With PBE+D3(BJ), we obtain for Si2GeO6 (space group C222) (remark: doubtful: it includes the strain energy of another functional's geometry) an energy of mixing from SiO2 and GeO2 in the P6422 structure of 4.032 meV/atom.
Calculations on the (100) surface plane of SnSi$_{2}$ (tin silicide) (space group I-4m2) (hydrogen-terminated film, 8.3 Å thick) with DFT-LDA (remark: doubtful: it includes the strain energy of another functional's geometry) yield a surface energy relative to the bulk and H2 molecules of 0.098 J/m².